First-principles data

crystal & space group & functional & result \\
\hline
orthorhombic Bi$_{3}$GaS$_{6}$ & #36 & r2SCAN+rVV10 & average on-site harmonic force constant for bismuth 80 N/m; average on-site harmonic force constant for gallium 176 N/m; average on-site harmonic force constant for sulfur 99 N/m \\
monoclinic RbMnF$_{4}$ & #14 & r2SCAN+U & average on-site harmonic force constant for rubidium 39 N/m; average on-site harmonic force constant for manganese 415 N/m; average on-site harmonic force constant for fluorine 116 N/m \\
CuSb3(PO4)6 & R3 & r2SCAN & average on-site harmonic force constant for copper 301 N/m; average on-site harmonic force constant for antimony 636 N/m; average on-site harmonic force constant for phosphorus 984 N/m; average on-site harmonic force constant for oxygen 367 N/m \\
Zn4MnSe5 & R3m & r2SCAN & average on-site harmonic force constant for zinc 97 N/m; average on-site harmonic force constant for manganese 109 N/m; average on-site harmonic force constant for selenium 134 N/m \\
orthorhombic ZnGaAlO$_{4}$ & #74 & r2SCAN & average on-site harmonic force constant for zinc 187 N/m; average on-site harmonic force constant for gallium 313 N/m; average on-site harmonic force constant for aluminum 311 N/m; average on-site harmonic force constant for oxygen 257 N/m \\
tetragonal CrTiSbO$_{6}$ & #102 & r2SCAN+U & average on-site harmonic force constant for chromium 350 N/m; average on-site harmonic force constant for titanium 314 N/m; average on-site harmonic force constant for antimony 560 N/m; average on-site harmonic force constant for oxygen 244 N/m \\
monoclinic LaY$_{7}$O$_{12}$ & #15 & r2SCAN & average on-site harmonic force constant for lanthanum 223 N/m; average on-site harmonic force constant for yttrium 243 N/m; average on-site harmonic force constant for oxygen 156 N/m \\
AgIn5S8 & P-42m & r2SCAN+rVV10 & average on-site harmonic force constant for silver 48 N/m; average on-site harmonic force constant for indium 161 N/m; average on-site harmonic force constant for sulfur 130 N/m \\
triclinic C$_{10}$H$_{10}$MnN$_{8}$O$_{6}$ & #2 & r2SCAN+rVV10 & average on-site harmonic force constant for manganese 138 N/m; average on-site harmonic force constant for carbon 844 N/m; average on-site harmonic force constant for oxygen 455 N/m; average on-site harmonic force constant for nitrogen 703 N/m; average on-site harmonic force constant for hydrogen 235 N/m \\
DyCo2B2 & I4/mmm & r2SCAN & average on-site harmonic force constant for dysprosium 128 N/m; average on-site harmonic force constant for cobalt 301 N/m; average on-site harmonic force constant for boron 187 N/m \\
Cs2Li2GeO4 & P-1 & r2SCAN & average on-site harmonic force constant for cesium 47 N/m; average on-site harmonic force constant for lithium 79 N/m; average on-site harmonic force constant for germanium 568 N/m; average on-site harmonic force constant for oxygen 191 N/m \\
Ni5O8 & C2/m & r2SCAN+U & average on-site harmonic force constant for nickel 430 N/m; average on-site harmonic force constant for oxygen 262 N/m \\
cubic VCoSi & #216 & r2SCAN & average on-site harmonic force constant for vanadium 239 N/m; average on-site harmonic force constant for cobalt 262 N/m; average on-site harmonic force constant for silicon 206 N/m \\
monoclinic Ca$_{3}$Si$_{2}$P$_{4}$ & #14 & r2SCAN & average on-site harmonic force constant for calcium 77 N/m; average on-site harmonic force constant for silicon 225 N/m; average on-site harmonic force constant for phosphorus 142 N/m \\
AgMn2GeTe4 & I-42m & r2SCAN+rVV10 & average on-site harmonic force constant for silver 50 N/m; average on-site harmonic force constant for manganese 88 N/m; average on-site harmonic force constant for germanium 116 N/m; average on-site harmonic force constant for tellurium 94 N/m \\
tetragonal Ba$_{2}$TeF$_{2}$ & #139 & r2SCAN+rVV10 & average on-site harmonic force constant for barium 91 N/m; average on-site harmonic force constant for tellurium 54 N/m; average on-site harmonic force constant for fluorine 60 N/m \\
orthorhombic SrV$_{2}$O$_{5}$ & #59 & r2SCAN+U & average on-site harmonic force constant for strontium 123 N/m; average on-site harmonic force constant for vanadium 555 N/m; average on-site harmonic force constant for oxygen 231 N/m \\
monoclinic BaLa$_{2}$RuO$_{7}$ & #14 & r2SCAN & average on-site harmonic force constant for barium 91 N/m; average on-site harmonic force constant for lanthanum 164 N/m; average on-site harmonic force constant for ruthenium 570 N/m; average on-site harmonic force constant for oxygen 147 N/m \\
monoclinic Bi$_{2}$(SeO$_{3}$)$_{2}$(SeO$_{4}$) & #15 & r2SCAN & average on-site harmonic force constant for bismuth 173 N/m; average on-site harmonic force constant for selenium 645 N/m; average on-site harmonic force constant for oxygen 223 N/m \\
Tl2Cu2NpS4 & C2/m & r2SCAN & average on-site harmonic force constant for thallium 21 N/m; average on-site harmonic force constant for copper 59 N/m; average on-site harmonic force constant for neptunium 191 N/m; average on-site harmonic force constant for sulfur 99 N/m \\
orthorhombic Y$_{2}$Ru$_{2}$Al & #71 & r2SCAN & average on-site harmonic force constant for yttrium 95 N/m; average on-site harmonic force constant for ruthenium 92 N/m; average on-site harmonic force constant for aluminum 113 N/m \\
rhombohedral La$_{3}$MoO$_{6}$ & #148 & r2SCAN+U & average on-site harmonic force constant for lanthanum 205 N/m; average on-site harmonic force constant for molybdenum 303 N/m; average on-site harmonic force constant for oxygen 130 N/m \\
rhombohedral In$_{6}$Se$_{3}$S$_{2}$ & #166 & r2SCAN+rVV10 & average on-site harmonic force constant for indium 58 N/m; average on-site harmonic force constant for selenium 75 N/m; average on-site harmonic force constant for sulfur 53 N/m \\
rhombohedral InAl$_{3}$(BO$_{3}$)$_{4}$ & #155 & r2SCAN & average on-site harmonic force constant for indium 182 N/m; average on-site harmonic force constant for aluminum 327 N/m; average on-site harmonic force constant for boron 645 N/m; average on-site harmonic force constant for oxygen 385 N/m \\
triclinic CuS$_{2}$O$_{7}$ & #2 & r2SCAN & average on-site harmonic force constant for copper 188 N/m; average on-site harmonic force constant for sulfur 1222 N/m; average on-site harmonic force constant for oxygen 389 N/m \\
orthorhombic YCrGeO$_{5}$ & #55 & r2SCAN+U & average on-site harmonic force constant for yttrium 197 N/m; average on-site harmonic force constant for chromium 421 N/m; average on-site harmonic force constant for germanium 484 N/m; average on-site harmonic force constant for oxygen 249 N/m \\
monoclinic Ag$_{2}$Cr$_{2}$GeS$_{6}$ & #12 & r2SCAN & average on-site harmonic force constant for silver 79 N/m; average on-site harmonic force constant for chromium 202 N/m; average on-site harmonic force constant for germanium 162 N/m; average on-site harmonic force constant for sulfur 156 N/m \\
monoclinic MnVF$_{4}$ & #14 & r2SCAN+U & average on-site harmonic force constant for manganese 164 N/m; average on-site harmonic force constant for vanadium 246 N/m; average on-site harmonic force constant for fluorine 107 N/m \\
Li4Zn(NH2)6 & C2221 & r2SCAN & average on-site harmonic force constant for lithium 76 N/m; average on-site harmonic force constant for zinc 181 N/m; average on-site harmonic force constant for nitrogen 549 N/m; average on-site harmonic force constant for hydrogen 256 N/m \\
triclinic Sr$_{2}$Ni(SeO$_{3}$)$_{3}$ & #2 & r2SCAN+U & average on-site harmonic force constant for strontium 99 N/m; average on-site harmonic force constant for nickel 179 N/m; average on-site harmonic force constant for selenium 571 N/m; average on-site harmonic force constant for oxygen 224 N/m \\
CdZnTe2 & P-4m2 & r2SCAN+rVV10 & average on-site harmonic force constant for cadmium 83 N/m; average on-site harmonic force constant for zinc 79 N/m; average on-site harmonic force constant for tellurium 115 N/m \\
orthorhombic K$_{2}$P$_{3}$ & #69 & r2SCAN+rVV10 & average on-site harmonic force constant for potassium 32 N/m; average on-site harmonic force constant for phosphorus 159 N/m \\